Computed values

When the gas-phase dissociative ionization e⁻ + iPrOH → OiPr + H⁺ + 2 e⁻ (parent molecule: isopropanol) is calculated with PBE0-D3(BJ)//ωB97X-D3(BJ), the Eth (thermochemical, 0 K) is 17.91 eV.

We ran optB88-vdW//r2SCAN+rVV10 on the reaction [C3H7O]* + Mo(CO)6 → [C3H7O]Mo(CO)5* + CO at a full inhibitor layer of isopropanol (bound by iPrOH → C3H7O* + ½ H2; 4.0 per nm²), less one molecule per cell, on clean W(110) (lateral cell area: 1.48 nm²) (remark: not checked against measurements; the top may be a constrained point on the way into the layer) and found that its ΔE‡ relative to the separated reactants is 0.29 eV.